A sheet of PbCl2 (+1% uniaxial strain along a shortest lattice vector, other dimensions held) was studied in RPBE, where its energy relative to the unstrained cell equals 0.041 meV/atom and its uniaxial stress, positive in tension equals 0.174 N/m.

Within EAM (force field), hexagonal Mg2Ni [P6222] (-0.75% biaxial strain in the (10-10) plane) is found to have an energy relative to the unstrained cell of 0.511 meV/atom and a mean in-plane stress, positive in tension of -0.579 GPa.

Within GGA-PBEsol, Mg2Cd2CaZnSe6 [Cm, monoclinic] is found to have a mean electron effective mass of 0.15 m_e.

Within GGA-PBEsol, CoNiSi4 [R-3m, rhombohedral] is found to have a lattice constant a of 3.771 Å, a lattice constant c of 18.49 Å, a density of 5.032 g/cm³, a mean distance to the nearest neighbour of 2.291 Å, a shortest distance from Co to its first shell of neighbours of 2.276 Å and a longest distance from Co to its first shell of neighbours of 2.298 Å.

Within PET-OMat-S+D3(BJ) (machine-learned potential), YSc2AlN4 [I-4m2, tetragonal] is found to have a volume of 11.5 Å³/atom.

GeSi3 [Pmc2_1, orthorhombic] (under +4.5% shear between [001] and [100]) was studied in WC (remark: doubtful: the gap is so narrow that the bands may be crossed or inverted), where its theoretical band gap equals 0.07 eV.

AlBP2 [P3m1] (+1% biaxial strain in the (0001) plane) was studied in r²SCAN, where its strain normal to the (0001) plane equals -0.279 %.

WSSe [P-6m2, hexagonal] was studied in rev-vdW-DF2, where its volume equals 19.5 Å³/atom.

An ultrathin sheet of MgO was studied in LDA, where its theoretical band gap equals 3.63 eV.

Within GGA-PBE, TiTaAl2 [P3m1, trigonal] is found to have a theoretical band gap of 0.00 eV.

Li2TaNbO6 [I4mm, tetragonal] was studied in GGA-PBEsol, where its volume equals 12.3 Å³/atom.

Within GGA-PBEsol, t-Te is found to have a bulk modulus of 37 GPa. As measured, it has a bulk modulus of 23.3 GPa (298 K).

Fe3Pt3PdNi5 [Pm, monoclinic] was studied in EAM (force field), where its lowest optical phonon at the zone centre (negative if imaginary) equals 58.47 cm⁻¹.

HfWO5 [Pmn2_1, orthorhombic] was studied in r²SCAN, where its mean electron effective mass equals 0.83 m_e.

EuZnGe [Immm, orthorhombic] was studied in LDA (VWN), where its density of states within about 0.2 eV of the Fermi level equals 1.283 states/eV per atom, its spin polarisation near the Fermi level equals 85.65 % and its largest spin moment on one atom equals 6.671 μB.

Within GLLB-SC, SnGeTi2O8 [P3, trigonal] (at 3 gigapascals) is found to have a mean electron effective mass of 1.71 m_e.

Cd4CBr4 [I4/mmm, tetragonal] was studied in GGA-PBE, where its volume equals 22.5 Å³/atom.

Ba2SnTiO6 [P4/mmm, tetragonal] (at 6 gigapascals) was studied in MS2, where its theoretical band gap equals 2.28 eV.

TiNb5W2C4 [Pm, monoclinic] was studied in PET-MAD-S 1.6 (machine-learned potential), where its formation energy equals -0.52 eV/atom.

Within MACE-MPA-0 (machine-learned potential), Si3Fe [Fm-3m, cubic] (remark: without LO-TO splitting) is found to have a highest zone-center phonon frequency of 299 cm-1.

Within r²SCAN, Ta3VSe10 [Amm2] is found to have a volume of 32.1 Å³/atom.

Within GGA-PBE, Y3Ni6Si2 [Im-3m] (+2.4% uniaxial strain along [111]) (remark: doubtful: the average over energy may be far from the value at the Fermi level itself, and can even change the other way) is found to have a density of states within about 0.4 eV of the Fermi level of 0.771 states/eV per atom.

TaNbN2 [P-6, hexagonal] was studied in PET-MAD-S 1.6 (machine-learned potential) (remark: without LO-TO splitting), where its highest zone-center phonon frequency equals 681 cm-1.

SnSi3C4 [P-43m, cubic] ([111] axis strained uniaxially by -1%) was studied in GGA-PBEsol (remark: without LO-TO splitting), where its highest zone-center phonon frequency equals 788 cm-1.

Within GGA-PBEsol, VZr [Pm-3m] (+1.2% uniaxial strain along [001]) is found to have a net magnetic moment of 0.00 μB/atom.

Pd3Co5Si8 [Cm] (+1% uniaxial strain along [100]) was studied in GGA-PBE, where its volume equals 13.0 Å³/atom.

Within PET-OMat-S (machine-learned potential), Nb3WC2 [Cm, monoclinic] ([001] axis strained uniaxially by -0.5%) is found to have an energy relative to the unstrained cell of 0.345 meV/atom and a uniaxial stress, positive in tension of -1.582 GPa.

TaWRu2 [Pmmm, orthorhombic] was studied in GGA-PBEsol (remark: without LO-TO splitting), where its highest zone-center phonon frequency equals 217 cm-1.

Within r²SCAN, Ag5SnPbO6 [P312] is found to have a theoretical band gap of 0.00 eV.

Within Stillinger-Weber (force field), Cd4S3Se [P-43m, cubic] ([110] axis strained uniaxially by -1%) is found to have an energy relative to the unstrained cell of 0.794 meV/atom and a uniaxial stress, positive in tension of -0.999 GPa.

HfZrCN [P4/mmm, tetragonal] (at 4.5 gigapascals) was studied in GGA-PBEsol (remark: without LO-TO splitting), where its highest zone-center phonon frequency equals 563 cm-1.

wurtzite InSb [P63mc] was studied in LDA, where its lowest optical phonon at the zone centre (negative if imaginary) equals 29.65 cm⁻¹.